Calculated properties

We ran r²SCAN+rVV10 on a short-circuited W(110)/Hf0.5Zr0.5O2(001)/W(110) capacitor with a polar Pca2_1 film (8 cation planes thick, ordered alloy, bcc W strained to fit the film, abrupt single-domain model, polarization counted from cubic fluorite, with 1/2 N added for each outermost cation at its top interface, polarized away from the top interface, at the interface that the polarization points away from) (remark: not checked against measurements) and found that its areal density of contacts from the film's Hf to the electrode's W is 12.6 per nm², its shortest length of contacts from the film's Hf to the electrode's W is 3.05 Å, its mean length of contacts from the film's Hf to the electrode's W is 3.54 Å, its areal density of contacts from the film's Zr to the electrode's W is 12.6 per nm², its shortest length of contacts from the film's Zr to the electrode's W is 3.13 Å and its mean length of contacts from the film's Zr to the electrode's W is 3.52 Å.